Computed values

Calculations on InS (Pnnm, no. 58) with HSE06 yield a Nv*K* for holes (HSE06) of 4.5, a HSE06 hole effective mass along the lightest direction of 0.31 m_e, a mh* in the heaviest direction (HSE06) of 3.48 m_e, a smallest HSE06 direct gap between the top two valence bands near the band edge of 0.40 eV, an assured hole Fermi surface complexity factor (HSE06) of 4.5 and an assured hole density-of-states effective mass (HSE06) of 1.97 m_e.
Calculations on Si16BC14N (P-42m, no. 111) with HSE06 yield a Nv*K* for holes (HSE06) of 6.2, a HSE06 hole effective mass along the lightest direction of 0.79 m_e, a mh* in the heaviest direction (HSE06) of 0.93 m_e, a smallest HSE06 direct gap between the top two valence bands near the band edge of 0.01 eV, an assured hole Fermi surface complexity factor (HSE06) of 6.2 and an assured hole density-of-states effective mass (HSE06) of 2.80 m_e.
With HSE06, we obtain for Mg2ZnBN3 (P6_3/mmc, no. 194) a Nv*K* for holes (HSE06) of 3.2, a HSE06 hole effective mass along the lightest direction of 0.59 m_e, a smallest HSE06 direct gap between the top two valence bands near the band edge of 0.00 eV, an assured hole Fermi surface complexity factor (HSE06) of 3.2 and an assured hole density-of-states effective mass (HSE06) of 1.95 m_e.
With HSE06, we obtain for ThTeSe2 (Pm, no. 6) a Nv*K* for holes (HSE06) of 1.6, a HSE06 hole effective mass along the lightest direction of 1.06 m_e, a mh* in the heaviest direction (HSE06) of 5.34 m_e, a smallest HSE06 direct gap between the top two valence bands near the band edge of 0.07 eV, an assured hole Fermi surface complexity factor (HSE06) of 1.5 and an assured hole density-of-states effective mass (HSE06) of 1.84 m_e.
With HSE06, we obtain for HfSe2S (P2_1/m, no. 11) (carriers: both) a Nv*K* for holes (HSE06) of 2.8, an assured hole Fermi surface complexity factor (HSE06) of 2.8, a smallest HSE06 direct gap between the top two valence bands near the band edge of 0.06 eV, a HSE06-calculated contrast of electron vs. hole directions of 43.2 and an average effective mass of the heavier carrier (HSE06) of 1.47 m_e.
With HSE06, we obtain for BeSi4C4 (R3m, no. 160) a Nv*K* for holes (HSE06) of 4.6, a HSE06 hole effective mass along the lightest direction of 0.24 m_e, a mh* in the heaviest direction (HSE06) of 3.30 m_e, a smallest HSE06 direct gap between the top two valence bands near the band edge of 0.33 eV, an assured hole Fermi surface complexity factor (HSE06) of 4.6 and an assured hole density-of-states effective mass (HSE06) of 1.73 m_e.
Calculations on ordered Ba0.8Sr0.2SnO3 (P4/mmm, no. 123) with HSE06 yield a Nv*K* for holes (HSE06) of 1.3, a HSE06 hole effective mass along the lightest direction of 1.84 m_e, a mh* in the heaviest direction (HSE06) of 8.00 m_e, a smallest HSE06 direct gap between the top two valence bands near the band edge of 0.01 eV, an assured hole Fermi surface complexity factor (HSE06) of 1.2 and an assured hole density-of-states effective mass (HSE06) of 2.53 m_e.
With HSE06, we obtain for Ge2TeI2 (R-3m) (carriers: both) a Nv*K* for holes (HSE06) of 1.1, an assured hole Fermi surface complexity factor (HSE06) of 1.1 and a smallest HSE06 direct gap between the top two valence bands near the band edge of 0.86 eV.
Calculations on Dy2Ge2O7 (Fd-3m) with HSE06 (remark: without spin-orbit coupling) yield a Nv*K* for holes (HSE06) of 8.6, a HSE06 hole effective mass along the lightest direction of 2.33 m_e, a mh* in the heaviest direction (HSE06) of 2.33 m_e, a smallest HSE06 direct gap between the top two valence bands near the band edge of 0.00 eV, an assured hole Fermi surface complexity factor (HSE06) of 8.6 and an assured hole density-of-states effective mass (HSE06) of 9.82 m_e.
Calculations on Li6Mg2SnS6 (R-3, no. 148) with HSE06 yield a Nv*K* for holes (HSE06) of 6.2, a HSE06 hole effective mass along the lightest direction of 1.34 m_e, a mh* in the heaviest direction (HSE06) of 2.35 m_e, a smallest HSE06 direct gap between the top two valence bands near the band edge of 1.18 eV, an assured hole Fermi surface complexity factor (HSE06) of 6.2 and an assured hole density-of-states effective mass (HSE06) of 5.28 m_e.
With HSE06, we obtain for altaite (PbTe) a Nv*K* for holes (HSE06) of 5.5, a HSE06 hole effective mass along the lightest direction of 0.06 m_e, a mh* in the heaviest direction (HSE06) of 0.06 m_e, a smallest HSE06 direct gap between the top two valence bands near the band edge of 0.84 eV, an assured hole Fermi surface complexity factor (HSE06) of 5.5 and an assured hole density-of-states effective mass (HSE06) of 0.19 m_e.
Calculations on NbV3O10 (P-4m2, no. 115) with HSE06 yield a Nv*K* for holes (HSE06) of 1.0, a HSE06 hole effective mass along the lightest direction of 2.10 m_e, a mh* in the heaviest direction (HSE06) of 3.03 m_e, a smallest HSE06 direct gap between the top two valence bands near the band edge of 0.75 eV, an assured hole Fermi surface complexity factor (HSE06) of 1.0 and an assured hole density-of-states effective mass (HSE06) of 2.28 m_e.
With HSE06, we obtain for Si8BC8P (P3m1, no. 156) a Nv*K* for holes (HSE06) of 1.6, a HSE06 hole effective mass along the lightest direction of 0.48 m_e, a smallest HSE06 direct gap between the top two valence bands near the band edge of 0.03 eV, an assured hole Fermi surface complexity factor (HSE06) of 1.6 and an assured hole density-of-states effective mass (HSE06) of 1.00 m_e.
Calculations on Hg3V2O6 (P-1, no. 2) with HSE06 yield a Nv*K* for holes (HSE06) of 2.6, a HSE06 hole effective mass along the lightest direction of 0.23 m_e, a mh* in the heaviest direction (HSE06) of 0.99 m_e, a smallest HSE06 direct gap between the top two valence bands near the band edge of 2.10 eV, an assured hole Fermi surface complexity factor (HSE06) of 2.6 and an assured hole density-of-states effective mass (HSE06) of 0.85 m_e.
Calculations on inverse perovskite Sr3GeO (Pnma, no. 62) (carriers: both) with HSE06 yield a Nv*K* for holes (HSE06) of 1.4, an assured hole Fermi surface complexity factor (HSE06) of 1.4, a smallest HSE06 direct gap between the top two valence bands near the band edge of 0.02 eV and an average effective mass of the heavier carrier (HSE06) of 0.30 m_e.
Calculations on GeSi2As3 (C2/m) with HSE06 yield a Nv*K* for holes (HSE06) of 5.3, a HSE06 hole effective mass along the lightest direction of 0.25 m_e, a mh* in the heaviest direction (HSE06) of 8.31 m_e, a smallest HSE06 direct gap between the top two valence bands near the band edge of 0.39 eV, an assured hole Fermi surface complexity factor (HSE06) of 4.7 and an assured hole density-of-states effective mass (HSE06) of 1.46 m_e.
Calculations on Sr8BiSb3Se2 (C2, no. 5) (carriers: both) with HSE06 yield a Nv*K* for holes (HSE06) of 0.9, an assured hole Fermi surface complexity factor (HSE06) of 0.9, a smallest HSE06 direct gap between the top two valence bands near the band edge of 0.16 eV and a larger of the conduction- and valence-band DOS effective masses from HSE06 of 0.36 m_e.
Calculations on ordered Cs0.75K0.25Se (Immm, no. 71) with HSE06 yield a Nv*K* for holes (HSE06) of 1.5, a HSE06 hole effective mass along the lightest direction of 1.57 m_e, a mh* in the heaviest direction (HSE06) of 6.65 m_e, a smallest HSE06 direct gap between the top two valence bands near the band edge of 0.06 eV, an assured hole Fermi surface complexity factor (HSE06) of 1.5 and an assured hole density-of-states effective mass (HSE06) of 3.95 m_e.
With HSE06, we obtain for Ca2BeH2F4 (I-42m, no. 121) a Nv*K* for holes (HSE06) of 1.5, a HSE06 hole effective mass along the lightest direction of 1.32 m_e, a mh* in the heaviest direction (HSE06) of 20.74 m_e, a smallest HSE06 direct gap between the top two valence bands near the band edge of 2.35 eV, an assured hole Fermi surface complexity factor (HSE06) of 1.5 and an assured hole density-of-states effective mass (HSE06) of 2.25 m_e.
Calculations on Y3InN4 (I4/mmm, no. 139) with HSE06 yield a Nv*K* for holes (HSE06) of 6.4, a HSE06 hole effective mass along the lightest direction of 0.33 m_e, a mh* in the heaviest direction (HSE06) of 18.17 m_e, a smallest HSE06 direct gap between the top two valence bands near the band edge of 0.00 eV, an assured hole Fermi surface complexity factor (HSE06) of 4.7 and an assured hole density-of-states effective mass (HSE06) of 1.68 m_e.
With HSE06, we obtain for wurtzite GaN a Nv*K* for holes (HSE06) of 1.7, a HSE06 hole effective mass along the lightest direction of 1.46 m_e, a mh* in the heaviest direction (HSE06) of 1.53 m_e, a smallest HSE06 direct gap between the top two valence bands near the band edge of 0.01 eV, an assured hole Fermi surface complexity factor (HSE06) of 1.7 and an assured hole density-of-states effective mass (HSE06) of 2.07 m_e.
Calculations on CsK2As (Fm-3m, no. 225) with HSE06 yield a Nv*K* for holes (HSE06) of 11.6, a HSE06 hole effective mass along the lightest direction of 1.08 m_e, a mh* in the heaviest direction (HSE06) of 1.08 m_e, a smallest HSE06 direct gap between the top two valence bands near the band edge of 0.00 eV and an assured hole density-of-states effective mass (HSE06) of 5.57 m_e.
Calculations on Si3BC3P (R3m, no. 160) with HSE06 yield a Nv*K* for holes (HSE06) of 2.5, a HSE06 hole effective mass along the lightest direction of 0.47 m_e, a mh* in the heaviest direction (HSE06) of 13.86 m_e, a smallest HSE06 direct gap between the top two valence bands near the band edge of 0.03 eV, an assured hole Fermi surface complexity factor (HSE06) of 2.5 and an assured hole density-of-states effective mass (HSE06) of 1.29 m_e.
With HSE06, we obtain for TlF (P-3m1, no. 164) a Nv*K* for holes (HSE06) of 8.5, a HSE06 hole effective mass along the lightest direction of 1.69 m_e, a mh* in the heaviest direction (HSE06) of 4.05 m_e, a smallest HSE06 direct gap between the top two valence bands near the band edge of 0.58 eV, an assured hole Fermi surface complexity factor (HSE06) of 8.5 and an assured hole density-of-states effective mass (HSE06) of 11.53 m_e.